With PET-OMat-S+D3(BJ) (machine-learned potential), we obtain for NbAs (space group I41md) (-1.5% uniaxial strain along [100]) a wavenumber of the lowest-lying optical phonon at the Brillouin zone centre (negative if imaginary) of 149.9 cm^-1. With PET-MAD-S 1.6 (machine-learned potential), we obtain for SnCaH4 (space group P-6m2) (remark: doubtful: it relaxed to a cell whose proportions differ from the given one's by over 8%) a wavenumber of the lowest-lying optical phonon at the Brillouin zone centre (negative if imaginary) of -393.4 cm^-1. Calculations on TiSiO4 (space group Cmmm) with DFT-LDA yield a wavenumber of the lowest-lying optical phonon at the Brillouin zone centre (negative if imaginary) of 108.5 cm^-1. With GGA-PBE, we obtain for HfGeO4 (space group P-421m) a wavenumber of the lowest-lying optical phonon at the Brillouin zone centre (negative if imaginary) of 94.86 cm^-1. With PBE+D3(BJ), we obtain for Ga2TeSe (space group P3m1) (+1.6% biaxial strain in the (0001) plane, other dimensions held) a wavenumber of the lowest-lying optical phonon at the Brillouin zone centre (negative if imaginary) of 19.57 cm^-1. With PET-MAD-S 1.6 (machine-learned potential), we obtain for hexagonal barium titanate (-1% [1-100] uniaxial strain) a wavenumber of the lowest-lying optical phonon at the Brillouin zone centre (negative if imaginary) of -123.3 cm^-1. With MACE-MPA-0 (machine-learned potential), we obtain for SnHfZn2O6 (space group R3) a wavenumber of the lowest-lying optical phonon at the Brillouin zone centre (negative if imaginary) of 37.49 cm^-1. Calculations on hexagonal sodium bismuthide (space group P63/mmc) with DFT-LDA yield a wavenumber of the lowest-lying optical phonon at the Brillouin zone centre (negative if imaginary) of 35.22 cm^-1. Calculations on 1T-hafnium disulfide (space group P-3m1) (ε_biax = -3% in the (0001) plane) with MACE-MPA-0+D3(BJ) (machine-learned potential) yield a wavenumber of the lowest-lying optical phonon at the Brillouin zone centre (negative if imaginary) of 188.8 cm^-1. With MACE-MPA-0 (machine-learned potential), we obtain for Co6Fe3GeSi2 (space group P-3m1) a wavenumber of the lowest-lying optical phonon at the Brillouin zone centre (negative if imaginary) of 87.38 cm^-1. With MEAM (force field), we obtain for wurtzite aluminum nitride (space group P63mc) (+2.4% biaxial (11-20) strain at constant perpendicular cell length) a wavenumber of the lowest-lying optical phonon at the Brillouin zone centre (negative if imaginary) of 185.2 cm^-1. Calculations on BaCrSb2 (space group I4/mmm) with SevenNet-0 (machine-learned potential) yield a wavenumber of the lowest-lying optical phonon at the Brillouin zone centre (negative if imaginary) of -26.65 cm^-1.